crystal, symmetry, theory, heat of formation [eV atom⁻¹], experiment
RhSbO4, I41md, r2SCANh, -1.34, -
monoclinic CaCr2O4, #13, r2SCAN+U, -2.68, CaCr2O4 (phase not stated): formation enthalpy = -1830 kJ/mol (298 K)
shandite Co3In2S2, -, r2SCAN, -0.33, -
monoclinic SnWO4, #15, r2SCAN, -1.95, SnWO4 (phase not stated): formation enthalpy = -1163 kJ/mol (298 K)
orthorhombic WOSCl2, #44, vdW-DF3-opt2, -1.24, -
tetragonal Li2MnSnSe4, #82, r2SCAN+rVV10, -0.95, -
Mn3Hf2N4, Cm, r2SCAN, -1.14, -
Y2CuGa, Amm2, r2SCAN, -0.46, -
monoclinic U4FeSi3, #6, r2SCAN, -0.22, -
orthorhombic Cs4NaNi3O8, #38, r2SCAN, -1.21, -
orthorhombic LuF3, #62, r2SCAN+rVV10, -4.45, "formation enthalpy = -1681.1 kJ/mol, or -4.3559 eV/atom (orthorhombic, 298 K)"
tetragonal NaMnP, #129, r2SCAN, -0.71, -
orthorhombic Cs2RbHgF5, #25, r2SCAN, -2.48, -
BeBrF, C2221, r2SCAN+rVV10, -2.30, -
tetragonal LiLa4AlSi4, #83, r2SCAN+rVV10, -0.69, -
rhombohedral Li2ReO3, #167, r2SCAN, -1.85, -